Simulation summary

crystal & symmetry & functional & me* [mₑ] \\
\hline
MgAlF5 & P212121 & DFT (r2SCAN) & 0.54 \\
CsAgAl2Cl8 & P-3 & r2SCAN+rVV10 & 0.50 \\
RbNa7Co2O6 & C2/m & DFT (r2SCAN) & 0.90 \\
Li2CaCrO4 & I-42m & r2SCAN+U & 20.00 \\
CaSn2S4 & Pnma & r2SCAN+rVV10 & 0.78 \\
CsBa2Cr2H11 & I4/mmm & DFT (r2SCAN) & 2.20 \\
TlAg2AlSe4 & I-4 & r2SCAN+rVV10 & 0.10 \\
RbLiV2O6 & C2/c & DFT (r2SCAN) & 4.30 \\